First-principles data

| crystal | case | method | remark | result |
|---|---|---|---|---|
| wet-etch step in which aqueous HF2⁻ and NH4⁺ together break the Si-O bond of the SiO2 model SiF3-OSi(OH)3 | 3 extra explicit H2O, [preassociated etchant] = 1 M, associative mechanism | PBE0-D3(BJ)/SMD//B3LYP-D4 | this method missed its lab check | Gibbs free energy change at 25 °C on going from the separated reactants to transition state 4 (breaking of the Si-O bond) -16.9 kJ/mol; Gibbs free energy of the product complex relative to the separated reactants at 25 °C -22.3 kJ/mol |
| OH⁻ attack on a GeF3-SnH3 cluster representing GeSn with Ge–Sn bond rupture in aqueous medium | 1 M etchant, 3 more waters treated explicitly, associative channel | PBE0-D3(BJ)/SMD//B3LYP-D4 | this method missed its lab check | ΔG‡ of TS4 (H transfer) measured from the separated reactants at 25 °C 47.6 kJ/mol; Gibbs free energy of the product complex relative to the separated reactants at 25 °C -36.9 kJ/mol |
| the aqueous cleavage of the Si-N bond of Si(OSiH3)2(NH2)-NHSiH3 (a cluster model of silicon oxynitride) by F⁻ | 3 further explicit waters, etchant at 1 mol/L, associative path | r2SCAN-D4/SMD//B3LYP-D4 | this method missed its lab check; in ωB97M-V/SMD it lies below a neighboring minimum, so is no barrier from that side | ΔG‡ of TS4 (H transfer) measured from the separated reactants at 25 °C 30.8 kJ/mol; ΔG‡ of TS5 measured from the separated reactants (H-transfer step, 25 °C) 39.2 kJ/mol |
| aqueous cleavage of the Si-O bond of Si(OH)3-OSiH3 (a cluster model of SiO2) by water (helped by acetic acid) | 1 M etchant, 3 more waters treated explicitly, associative channel | PBE0-D3(BJ)/SMD//B3LYP-D4 | this method missed its lab check | Gibbs free energy change at 25 °C on going from the separated reactants to transition state 4 (breaking of the Si-O bond) 76.8 kJ/mol; Gibbs free energy of the product complex relative to the separated reactants at 25 °C 21.4 kJ/mol |
| HF-induced splitting of Si(NH2)3-N(CH3)SiH3 (SiCN model cluster) at its Si–N bond under aqueous conditions | 1 M etchant, 3 more waters treated explicitly, associative channel | r2SCAN-D4/SMD//B3LYP-D4 | this method missed its lab check | Gibbs free energy change at 25 °C on going from the separated reactants to transition state 4 (breaking of the Si-N bond) -12.5 kJ/mol; Gibbs free energy of the product complex relative to the separated reactants at 25 °C -91.1 kJ/mol |
| H3PO4-promoted Si–N hydrolysis of the silicon nitride model cluster Si(NHSiH3)2F-NHSiH3 in water | 1 M etchant, 3 more waters treated explicitly, associative channel | LC-ωPBE-D3(BJ)/SMD//B3LYP-D4 | this method missed its lab check | Gibbs energy change from the isolated reactants to the fourth transition state (silicon–oxygen bond formation) at 25 °C 23.4 kJ/mol; free energy ΔG of the fourth reaction intermediate referenced to infinitely separated reactants (adduct, 25 °C) 0.7 kJ/mol; ΔG‡ of TS5 measured from the separated reactants (H-transfer step, 25 °C) 0.0 kJ/mol; free energy of intermediate 5 (adduct) at 25 °C with respect to the separated reactants -13.1 kJ/mol; Gibbs energy of the sixth transition state relative to the separated reactants (Si-O breaks and H transfer, 25 °C) 31.5 kJ/mol; Gibbs free energy of intermediate 6 (adduct) relative to the separated reactants at 25 °C 6.4 kJ/mol |
| aqueous hydrolysis of the silicon–nitrogen bond by H2O in silicon nitride modeled as the Si(NHSiH3)(NH2)2-NH2 cluster | neat H₂O, associative path, 3 added explicit H₂O | ωB97M-V/C-PCM//B3LYP-D4 | this method missed its lab check | Gibbs free energy change at 25 °C on going from the separated reactants to transition state 4 (breaking of the Si-N bond) 5.1 kJ/mol; Gibbs free energy of the product complex relative to the separated reactants at 25 °C -34.3 kJ/mol |
| aqueous-phase hydrolysis of the Si-O linkage by H3O⁺ in the SiF3-OSi(OH)2F cluster representing SiO2 | 1 M etchant, 3 more waters treated explicitly, associative channel | PBE0-D3(BJ)/SMD//B3LYP-D4 | this method missed its lab check; probably too high, as the hydronium must stay beside the bond | Gibbs free energy change at 25 °C on going from the separated reactants to transition state 4 (breaking of the Si-O bond) 68.0 kJ/mol; Gibbs free energy of the product complex relative to the separated reactants at 25 °C 46.2 kJ/mol |
| the aqueous cleavage of the Si-N bond of Si(NH2)2(OH)-N(SiH3)2 (a cluster model of silicon nitride) by HF | 3 further explicit waters, etchant at 1 mol/L, associative path | PBE0-D3(BJ)/SMD//B3LYP-D4 | this method missed its lab check; in ωB97M-V/SMD it lies below a neighboring minimum, so is no barrier from that side | ΔG‡ of TS4 (H transfer) measured from the separated reactants at 25 °C 5.7 kJ/mol |
| the aqueous cleavage of the Mo-O bond of MoO2(OH)-OMoO2OH (a cluster model of MoO3) by two HF | 3 further explicit waters, etchant at 1 mol/L, its parts already together, a path on which the metal first binds the new group | LC-ωPBE-D3(BJ)/SMD//B3LYP-D4 | this method missed its lab check; in ωB97M-V/SMD it lies below a neighboring minimum, so is no barrier from that side; includes the metal's uptake of water; the metal may hold too few waters; forms with a further bridge, which can be much lower, were left out | Gibbs free energy change at 25 °C on going from the separated reactants to transition state 4 (breaking of the Mo-O bond) 2.4 kJ/mol |
| the aqueous cleavage of the Y-O bond of Y(OH)F(H2O)-OY(OH)2(H2O) (a cluster model of Y2O3) by H3PO4 | 3 further explicit waters, etchant at 1 mol/L, a path on which the metal first binds the new group | r2SCAN-D4/SMD//B3LYP-D4 | this method missed its lab check; the vibrations don't confirm a saddle; includes the metal's uptake of water; the metal may hold too few waters; forms with a further bridge, which can be much lower, were left out | Gibbs free energy change at 25 °C on going from the separated reactants to transition state 4 (breaking of the Y-O bond) -139.6 kJ/mol |
| the aqueous cleavage of the Si-O bond of SiF3-OSiH3 (a cluster model of SiO2) by water (helped by H2SO4) | 3 further explicit waters, etchant at 1 mol/L, its parts already together, associative path | r2SCAN-D4/SMD//B3LYP-D4 | this method missed its lab check; no saddle was found, so a constrained structure stands in for it | Gibbs free energy change at 25 °C on going from the separated reactants to transition state 4 (breaking of the Si-O bond) 41.4 kJ/mol |
| HF2⁻ attack on a TaO(OH)2-OTaO(OH)2 cluster representing Ta2O5 with Ta–O bond rupture in aqueous medium | 3 additional explicit waters, etchant concentration 1 mol/L, via initial coordination of the entering group to the metal | ωB97M-V/C-PCM//B3LYP-D4 | this method missed its lab check; no saddle was found, so a constrained structure stands in for it; includes the metal's uptake of water; the metal may hold too few waters; forms with a further bridge, which can be much lower, were left out | Gibbs free energy change at 25 °C on going from the separated reactants to transition state 4 (breaking of the Ta-O bond) -104.2 kJ/mol |
| aqueous Si–N bond hydrolysis in the silicon nitride model cluster Si(NH2)3-NH2 with assistance from H2PO4⁻ | 1 M etchant, 3 more waters treated explicitly, associative channel | LC-ωPBE-D3(BJ)/SMD//B3LYP-D4 | this method missed its lab check; in ωB97M-V/SMD it lies below a neighboring minimum, so is no barrier from that side | ΔG‡ of TS4 (H transfer) measured from the separated reactants at 25 °C -5.3 kJ/mol; Gibbs free energy change from the isolated reactants to the fifth transition state, which involves 2 hydrogen transfers, at 25 °C -19.5 kJ/mol |
| aqueous cleavage of the Si-Si bond of SiH(OSiH3)2-SiH3 (a cluster model of silicon's native oxide) by F⁻ | 1 M etchant, 3 more waters treated explicitly, associative channel | LC-ωPBE-D3(BJ)/SMD//B3LYP-D4 | this method missed its lab check | ΔG‡ of TS4 (H transfer) measured from the separated reactants at 25 °C 70.2 kJ/mol; Gibbs free energy of the product complex relative to the separated reactants at 25 °C -71.9 kJ/mol |
| Si nitride Si-N bond cleavage by HF2⁻ (Si(NHSiH3)2(NH2)-NHSiH3 cluster, aqueous phase) | 1 M etchant, 3 more waters treated explicitly, associative channel | ωB97M-V/SMD//B3LYP-D4 | this method missed its lab check | Gibbs free energy change at 25 °C on going from the separated reactants to transition state 4 (breaking of the Si-N bond) 14.1 kJ/mol; Gibbs free energy of the product complex relative to the separated reactants at 25 °C -42.7 kJ/mol |
| the aqueous cleavage of the Ge-O bond of Ge(OH)F2-OGe(OH)3 (a cluster model of GeO2) by F⁻ | 3 further explicit waters, etchant at 1 mol/L, associative path | ωB97M-V/C-PCM//B3LYP-D4 | this method missed its lab check | Gibbs free energy change at 25 °C on going from the separated reactants to transition state 4 (breaking of the Ge-O bond) -34.6 kJ/mol; Gibbs free energy of the product complex relative to the separated reactants at 25 °C -51.8 kJ/mol |
| Si(NH2)2F-NHSiH3 + NH3 reaction in water (Si–N bond breaking, silicon nitride cluster model) | 1 M etchant, 3 more waters treated explicitly, associative channel | PBE0-D3(BJ)/SMD//B3LYP-D4 | this method missed its lab check; in ωB97M-V/SMD it lies below a neighboring minimum, so is no barrier from that side | ΔG‡ of TS4 (H transfer) measured from the separated reactants at 25 °C 58.7 kJ/mol |
| the aqueous cleavage of the Si-Si bond of SiH2(OH)-Si(OH)3 (a cluster model of silicon) by HF2⁻ | 3 further explicit waters, etchant at 1 mol/L, associative path | ωB97M-V/C-PCM//B3LYP-D4 | this method missed its lab check; in ωB97M-V/SMD it lies below a neighboring minimum, so is no barrier from that side | ΔG‡ of TS4 (H transfer) measured from the separated reactants at 25 °C 46.1 kJ/mol |
| the aqueous cleavage of the Si-O bond of SiF3-OSO2OH (a cluster model of SiO2 in sulfuric acid) by F⁻ | 3 further explicit waters, etchant at 1 mol/L, associative path | LC-ωPBE-D3(BJ)/SMD//B3LYP-D4 | this method missed its lab check | Gibbs free energy change at 25 °C on going from the separated reactants to transition state 4 (breaking of the Si-O bond) -103.2 kJ/mol; Gibbs free energy of the product complex relative to the separated reactants at 25 °C -139.1 kJ/mol |
| Si nitride Si-N bond cleavage by HF2⁻ (Si(NH2)2F-NHSiH3 cluster, aqueous phase) | 1 M etchant, 2 more waters treated explicitly, associative channel | ωB97M-V/SMD//B3LYP-D4 | this method missed its lab check; in ωB97M-V/SMD it lies below a neighboring minimum, so is no barrier from that side | ΔG‡ of TS4 (H transfer) measured from the separated reactants at 25 °C 9.4 kJ/mol |
| the aqueous oxidation of the Ge-Si bond of Ge(OH)3-SiH3 (a cluster model of SiGe) by peracetic acid | 3 further explicit waters, etchant at 1 mol/L, multistep oxidation | LC-ωPBE-D3(BJ)/SMD//B3LYP-D4 | this method missed its lab check | Gibbs energy of the fourth transition state relative to the separated reactants (Ge-O forms, O-O breaks and H transfer, 25 °C) 77.4 kJ/mol; Gibbs free energy of the product complex relative to the separated reactants at 25 °C -431.1 kJ/mol |
| wet-etch step in which aqueous H2O2 breaks the Ti-O bond of the TiO2 cluster model Ti(OH)2F-OTi(OH)3 while keeping its own O-O bond | 3 additional explicit waters, etchant concentration 1 mol/L, via initial coordination of the entering group to the metal | ωB97M-V/C-PCM//B3LYP-D4 | this method missed its lab check; includes the metal's uptake of water; the metal may hold too few waters; forms with a further bridge, which can be much lower, were left out | ΔG‡ of TS4 (H transfer) measured from the separated reactants at 25 °C -1.3 kJ/mol; Gibbs energy of the fourth intermediate relative to the separated reactants (with the bond whole and a new group other than water on the metal, 25 °C) -47.1 kJ/mol; Gibbs free energy of the fifth transition state (Ti–O bond cleavage) relative to the separated reactants at 25 °C -14.8 kJ/mol; Gibbs free energy of the product complex relative to the separated reactants at 25 °C -19.1 kJ/mol |
| the aqueous cleavage of the Si-N bond of Si(NH2)3-NHSi(NH2)3 (a cluster model of silicon nitride) by water (helped by H3PO4) | 3 further explicit waters, etchant at 1 mol/L, associative path | ωB97M-V/C-PCM//B3LYP-D4 | this method missed its lab check | Gibbs free energy change at 25 °C on going from the separated reactants to transition state 4 (breaking of the Si-N bond) -25.4 kJ/mol; Gibbs free energy of the product complex relative to the separated reactants at 25 °C -88.1 kJ/mol |